Calculated properties

aluminium monotelluride (#42); r²SCAN+rVV10; average Bader charge of Te: -1.34 e